{"compound": "Sb2SeTe2", "space_group": "C2/m", "method": "PET-OMat-S+D3(BJ) (machine-learned potential)", "lowest Γ-point phonon frequency excluding acoustic modes (imaginary reported as negative) [cm-1]": 29.84}
{"compound": "InSe", "system": "sheet, +2% biaxial strain in its plane", "method": "DFT-PBE", "lowest Γ-point phonon frequency excluding acoustic modes (imaginary reported as negative) [cm-1]": 39.15}
{"compound": "Li₆NbAsO₈", "space_group": "P2", "method": "SevenNet-l3i5 (machine-learned potential)", "lowest Γ-point phonon frequency excluding acoustic modes (imaginary reported as negative) [cm-1]": 90.22}
{"compound": "ordered In₀.₂₅Ga₀.₇₅As", "space_group": "Amm2", "method": "DFT (LDA)", "lowest Γ-point phonon frequency excluding acoustic modes (imaginary reported as negative) [cm-1]": 46.39}
{"compound": "SrCo2", "space_group": "Fd-3m", "method": "DFT-PBEsol", "remark": "doubtful", "lowest Γ-point phonon frequency excluding acoustic modes (imaginary reported as negative) [cm-1]": 22.80}
{"compound": "VGeAl", "space_group": "Fdd2", "method": "SevenNet-l3i5 (machine-learned potential)", "lowest Γ-point phonon frequency excluding acoustic modes (imaginary reported as negative) [cm-1]": 104.8}
{"compound": "SnS2", "system": "sheet, +0.75% biaxial strain in its plane", "method": "DFT (LDA)", "lowest Γ-point phonon frequency excluding acoustic modes (imaginary reported as negative) [cm-1]": 196.7}
{"compound": "BN", "space_group": "P6̄m2", "system": "[112̄0] axis strained by +1%, remaining dimensions unchanged", "method": "rev-vdW-DF2", "lowest Γ-point phonon frequency excluding acoustic modes (imaginary reported as negative) [cm-1]": 49.80}
{"compound": "B2Al5As5Sb2", "space_group": "R3m", "method": "PET-OMAD-S (machine-learned potential)", "lowest Γ-point phonon frequency excluding acoustic modes (imaginary reported as negative) [cm-1]": 35.61}
{"compound": "4H-SiC", "system": "+2% (112̄0) biaxial strain", "method": "DFT-PBEsol", "lowest Γ-point phonon frequency excluding acoustic modes (imaginary reported as negative) [cm-1]": 186.5, "ε_∞ (isotropic average)": 7.319, "measured": "unstrained SiC (4H, P63mc): electronic permittivity 6.78 (along c)"}
{"compound": "sodium antimonide (NaSb)", "space_group": "P4/mmm", "method": "SevenNet-l3i5 (machine-learned potential)", "lowest Γ-point phonon frequency excluding acoustic modes (imaginary reported as negative) [cm-1]": 88.29}
{"compound": "alpha-PbO", "system": "biaxially strained by +2.25% in the (001) plane, cell otherwise fixed", "method": "rev-vdW-DF2", "lowest Γ-point phonon frequency excluding acoustic modes (imaginary reported as negative) [cm-1]": 79.07}
{"compound": "tin molybdenum sulfide (SnMoS₄)", "space_group": "P2/m", "method": "DFT (LDA)", "lowest Γ-point phonon frequency excluding acoustic modes (imaginary reported as negative) [cm-1]": -52.47}
{"compound": "YIn2GaAs4", "space_group": "Pmm2", "method": "MACE-MPA-0 (machine-learned potential)", "lowest Γ-point phonon frequency excluding acoustic modes (imaginary reported as negative) [cm-1]": -67.05}
{"compound": "NaLiSi2", "space_group": "C2/c", "method": "PET-OMat-S (machine-learned potential)", "lowest Γ-point phonon frequency excluding acoustic modes (imaginary reported as negative) [cm-1]": 22.33}
{"compound": "ZrGeTe", "space_group": "P4/nmm", "method": "DFT (r2SCAN)", "lowest Γ-point phonon frequency excluding acoustic modes (imaginary reported as negative) [cm-1]": 67.99}
{"compound": "Cd₂BeS₂Se", "space_group": "P3m1", "method": "DFT-PBEsol", "lowest Γ-point phonon frequency excluding acoustic modes (imaginary reported as negative) [cm-1]": 31.21}
{"compound": "bismuth arsenide (BiAs)", "space_group": "R3m", "system": "in the unit cell of BiSb", "method": "PET-OMAD-S (machine-learned potential)", "lowest Γ-point phonon frequency excluding acoustic modes (imaginary reported as negative) [cm-1]": 95.57}
{"compound": "Cs5RbBr6", "space_group": "P2/m", "method": "PET-MAD-S 1.6 (machine-learned potential)", "lowest Γ-point phonon frequency excluding acoustic modes (imaginary reported as negative) [cm-1]": 33.79}
{"compound": "anatase TiO₂", "space_group": "I4₁/amd", "system": "-2% axial strain in the [110] direction", "method": "DFT-PBE", "lowest Γ-point phonon frequency excluding acoustic modes (imaginary reported as negative) [cm-1]": 125.4}
{"compound": "ordered In₀.₅Ga₀.₅S", "space_group": "P6₃mc", "method": "PET-OMAD-S+D3(BJ) (machine-learned potential)", "lowest Γ-point phonon frequency excluding acoustic modes (imaginary reported as negative) [cm-1]": 25.28}
{"compound": "ScCuOTe", "space_group": "Pmm2", "system": "+2% (001) biaxial strain", "method": "DFT-PBEsol", "lowest Γ-point phonon frequency excluding acoustic modes (imaginary reported as negative) [cm-1]": 62.83}
{"compound": "ordered KCl₀.₅Br₀.₅", "space_group": "R3̄m", "method": "DFT-PBEsol", "lowest Γ-point phonon frequency excluding acoustic modes (imaginary reported as negative) [cm-1]": 85.01, "ε_∞ (isotropic average)": 2.509, "long-wavelength index of refraction (isotropic average)": 1.584, "birefringence n_∥ − n_⊥ relative to the optic axis": -0.003}
{"compound": "Mg₂HgSeTe₂", "space_group": "P3m1", "system": "in the unit cell of Cd₂HgSeTe₂", "method": "SevenNet-0 (machine-learned potential)", "lowest Γ-point phonon frequency excluding acoustic modes (imaginary reported as negative) [cm-1]": 31.83}
{"compound": "rhombohedral Sb", "space_group": "R3̄m", "system": "+2.4% (0001) biaxial strain", "method": "PET-OMat-S (machine-learned potential)", "lowest Γ-point phonon frequency excluding acoustic modes (imaginary reported as negative) [cm-1]": 106.0}
{"compound": "scandium gallium phosphide (Sc₃GaP₄)", "space_group": "Cm", "method": "PET-MAD-S 1.6 (machine-learned potential)", "lowest Γ-point phonon frequency excluding acoustic modes (imaginary reported as negative) [cm-1]": 53.04}
{"compound": "ordered GaSe₀.₇₅S₀.₂₅", "space_group": "P3m1", "system": "biaxially strained by -3.6% in the (0001) plane, cell otherwise fixed", "method": "PBE+D3(BJ)", "lowest Γ-point phonon frequency excluding acoustic modes (imaginary reported as negative) [cm-1]": 24.01}
{"compound": "GeSi3", "space_group": "P3m1", "method": "GFN1-xTB (tight binding)", "lowest Γ-point phonon frequency excluding acoustic modes (imaginary reported as negative) [cm-1]": 76.74}
{"compound": "α′-Ag₃In", "space_group": "Pm3̄m", "method": "PET-OMAD-S (machine-learned potential)", "lowest Γ-point phonon frequency excluding acoustic modes (imaginary reported as negative) [cm-1]": 89.87}
{"compound": "sodium niobium sulfide (NaNbS₂)", "space_group": "P6₃/mmc", "system": "-2.25% (0001) biaxial strain", "method": "PET-MAD-S 1.6 (machine-learned potential)", "lowest Γ-point phonon frequency excluding acoustic modes (imaginary reported as negative) [cm-1]": 57.16}
{"compound": "lanthanum aluminum niobium oxide (LaAlNb₂O₈)", "space_group": "Cm", "method": "MACE-MPA-0 (machine-learned potential)", "remark": "doubtful: it relaxed to a cell whose proportions differ from the given one's by over 8%", "lowest Γ-point phonon frequency excluding acoustic modes (imaginary reported as negative) [cm-1]": 68.10}
{"compound": "ordered AlAs₀.₅Sb₀.₅", "space_group": "P3m1", "method": "DFT-PBE", "lowest Γ-point phonon frequency excluding acoustic modes (imaginary reported as negative) [cm-1]": 56.37}